Calculated properties

crystal, system, functional, shortest Si–Co bond length [Å], maximum Si–Co bond length [Å], r(Si-Si) [Å], Si–N(ads) bond length [Å]
"bare CoSi2(111), ending in a Si-Co-Si trilayer", "surface Si atom (bonded to 3 Co and Si, and to N of the adsorbate; 0.1 Å above the adsorbate-free surface's top heavy atom) beside intact adsorbed HfCp(NMe2)3, coverage 0.91 per nm²", r²SCAN+rVV10, 2.26, 2.32, 2.60, 1.88